Calculated properties

Sc3Ru2Si in #123; optPBE-vdW; density of states within about 0.2 eV of the Fermi level 0.384 states/eV per atom
Mg3Sc4Al in #123; mBEEF; density of states within about 0.2 eV of the Fermi level 0.825 states/eV per atom
Mg3GaN in Pm-3m; WC; density of states within about 0.2 eV of the Fermi level 0.308 states/eV per atom
VAl in #11; SCAN+rVV10; density of states within about 0.2 eV of the Fermi level 0.584 states/eV per atom; mean Fermi velocity 3.034 10⁵ m/s
Pb3SnO in #221, cell parameters taken from Ca3SnO; LAK; density of states within about 0.2 eV of the Fermi level 0.164 states/eV per atom
TaW3 in #129; DFT (LDA); density of states within about 0.2 eV of the Fermi level 0.307 states/eV per atom
B8 AlAs; sX-LDA; density of states within about 0.2 eV of the Fermi level 0.163 states/eV per atom; mean Fermi velocity 7.606 10⁵ m/s
Sc3GeSe2 in Immm, +1.5% uniaxial strain along [100]; DFT (LDA); density of states within about 0.2 eV of the Fermi level 0.360 states/eV per atom; energy relative to the unstrained cell 1.705 meV/atom; uniaxial stress, positive in tension 1.849 GPa
NbNiPt in C2/c, +3% biaxial strain in the (001) plane; DFT-PBEsol; density of states within about 0.2 eV of the Fermi level 0.708 states/eV per atom; energy relative to the unstrained cell 34.54 meV/atom; mean in-plane stress, positive in tension 12.13 GPa
Mo2GeN in P63/mmc; TM; density of states within about 0.2 eV of the Fermi level 1.095 states/eV per atom
VCuNi in #187, cell parameters taken from VPtNi; DFT-HSE06; density of states within about 0.2 eV of the Fermi level 0.599 states/eV per atom; spin polarisation near the Fermi level 29.35 %
TaNbRu4Ni2 in #139; mBEEF; density of states within about 0.2 eV of the Fermi level 0.747 states/eV per atom
Ti3Se2Te4 in P-3m1; r2SCAN+D3(BJ); density of states within about 0.2 eV of the Fermi level 0.406 states/eV per atom; shear modulus (Hill average) 22.89 GPa; Young's modulus (Hill average) 55.95 GPa; elastic constant C11 94.98 GPa; elastic constant C12 22.16 GPa; elastic constant C13 15.34 GPa
MoPd2 in I4/mmm; DFT-HSE06; density of states within about 0.2 eV of the Fermi level 0.527 states/eV per atom; mean Fermi velocity 2.998 10⁵ m/s
CaGa6 in P4/mmm; DFT (LDA); density of states within about 0.2 eV of the Fermi level 0.311 states/eV per atom
Sc3S2 in #166; DFT-PBEsol; density of states within about 0.2 eV of the Fermi level 0.951 states/eV per atom